With DFT-r2SCAN, we obtain for Ge₃SiZr₅ (space group P6₃/mcm) a bulk modulus B of 131 GPa.

Calculations on Y3Ga5SiO14 (space group P3) with DFT-r2SCAN yield a bulk modulus B of 146 GPa.

Calculations on In₄La₅Mg (space group P4/mmm) with DFT-r2SCAN yield a bulk modulus B of 46 GPa.

With DFT-r2SCAN, we obtain for Al₆PdZn₂ (space group Immm) a bulk modulus B of 93 GPa.

With DFT-r2SCAN, we obtain for Ca₂Ge₄Pd₃Zn (space group P4̄m2) a bulk modulus B of 93 GPa.

Calculations on HgIn₆Te₄ (space group P1̄) with r2SCAN+rVV10 yield a bulk modulus B of 36 GPa.

Calculations on Mo₄Ta₅ (space group P3̄m1) with DFT-r2SCAN yield a bulk modulus B of 233 GPa.

With DFT-r2SCAN, we obtain for AuPt₂Sc₄Zn (space group R3̄m) a bulk modulus B of 121 GPa.